| compound | symmetry | theory | total magnetic moment per atom [Bohr magnetons per atom] |
|---|---|---|---|
| MgAl2F8 | C222 | r2SCAN+rVV10 | 0.00 |